Calculations on the point defect Ptᵢ⁰ in LaPtAlO₆ in #149 (27-atom cell, μ_i = μ_i(pure element)) with DFT-r2SCAN yield a formation energy of -2.50 eV.